crystal, symmetry, system, theory, calculated widest gap near the Fermi level [eV], calculated gap between filled and empty levels [eV]
pyrite FeS₂, "Pa3̄, no. 205", "Co_Fe, 1 in 8", PBE, 0.347, 0.000